First-principles data

Q: What does r2SCAN+rVV10 give for the reaction HfCl4 → HfCl3* + Cl* at a full inhibitor layer of pinacolborane (bound by HBpin + H* → BC6H12O2* + H2; 3.3 per nm²), less one molecule per cell, on amorphous HfO2 with 6.7 OH per nm² (1.19 nm² cell) (remark: not checked against measurements; one patch of a glass that a learned potential made; the top may be a constrained point on the way into the layer)?
A: The transition-state energy (relative to the separated reactants) is -0.59 eV and the shift of the transition-state energy by the inhibitor (inhibited less uninhibited surface, each at its best site) is 1.68 eV.

Task: estimate the optB88-vdW//r2SCAN+rVV10 result for the reaction MoCl5 → MoCl4* + Cl* at a full inhibitor layer of acetone (bound by acetone → C3H5O* + ½ H2; 3.4 per nm²) on bare TiN(100) surface (surface cell area 1.78 nm²) (remark: not checked against measurements; from a constrained structure, not a true saddle).
Answer: transition-state energy (relative to the separated reactants) -2.79 eV and shift of the transition-state energy by the inhibitor (inhibited less uninhibited surface, each at its best site) 2.27 eV

Q: What does ωB97M-V//r2SCAN+rVV10 give for the reaction Co(CO)2* + H2 → CoH(CO)2* + H* (with that H on an atom that held the fragment) on methylated amorphous SiO2 (a model of SiOCH), with 2.8 Si-CH3 and 1.4 OH per nm², carrying the product of O-H* + CoCp(CO)2 → O-Co(CO)2* + CpH (surface cell area 1.45 nm²) (remark: not checked against measurements; a structure isn't fully relaxed; one patch of a glass that a learned potential made; the slab may have a lower form)?
A: The transition-state energy (relative to the separated reactants) is 0.26 eV and the reaction energy (from the separated reactants to the adsorbed products) is -0.22 eV.

Task: estimate the optB88-vdW//r2SCAN+rVV10 result for the reaction O-H* + SiH2Cl2 → O-SiH2Cl* + HCl on a-Al2O3 with a surface OH coverage of 7.2 per nm² (surface cell area 1.11 nm²) (remark: r2SCAN+rVV10 missed its lab check on barriers; a lower path may exist; an adduct forms first, over the path's highest saddle; one patch of a glass that a learned potential made; other bonds change too; the saddle covers only part of the step; the slab has a lower form).
Answer: transition-state energy (relative to the separated reactants, after an earlier step) -0.88 eV